DFT results

## Σ5(100) twist grain boundary in copper
LDA (SIESTA, unrelaxed, basis: double-ζ polarised, transmission mesh ang: 130) results
specific GB resistivity γ: 0.1603 fΩ m²

## Σ3 (112) twin boundary in rhodium
LDA (SIESTA, unrelaxed, basis: double-ζ polarised) results
specific GB resistivity γ: 0.3577 fΩ m²

## Ru (10-11) grain boundary with O at interstitial site 1
LDA (CP2K, unrelaxed, minimal basis) results
specific GB resistivity γ: 0.4989 fΩ m²

## B-doped Rh Σ5(210) GB (interstitial site 1)
r2SCAN (CP2K, on a learned potential's structure) results
specific GB resistivity γ: 0.3978 fΩ m²

## Mo Σ13(510) CSL boundary
r2SCAN (our DFT code, on a learned potential's structure, transmission mesh ang: 180) results
specific GB resistivity γ: 0.5673 fΩ m²

## a Σ5(310) grain boundary in W with Cl in hole 1 and S for its roomy atom, in a 2-fold cell
r2SCAN (our DFT code, on a learned potential's structure) results
specific GB resistivity γ: 1.889 fΩ m²

## S-doped Ru (11-23) GB (model 2, interstitial site 1)
r2SCAN (our DFT code, on a learned potential's structure, lead ang: 28) results
specific GB resistivity γ: 0.6801 fΩ m²

## C-doped Σ5(310) GB of Cu with the dopant at interstitial site 1 and the large-volume Cu site vacant
LDA (SIESTA, on a learned potential's structure, single-ζ) results
specific GB resistivity γ: 0.6217 fΩ m²

## Σ5(310) GB of W (3-fold cell) interstitially co-doped with Si at position 2 and C at position 3
r2SCAN (our DFT code, on a learned potential's structure) results
specific GB resistivity γ: 1.343 fΩ m²

## Σ27(115) CSL boundary in copper with S substituted for the loosely packed Cu atom
LDA (SIESTA, unrelaxed, minimal basis) results
specific GB resistivity γ: 0.6361 fΩ m²

## Rh Σ27(115) GB with Si segregated to both interstitial positions 1 and 2
LDA (CP2K, on a learned potential's structure) results
specific GB resistivity γ: 1.037 fΩ m²

## a Σ17(410) grain boundary in Mo, second form, with C in hole 1 and C in hole 2 and O for its tight atom
LDA (CP2K, on a learned potential's structure) results
specific GB resistivity γ: 1.126 fΩ m²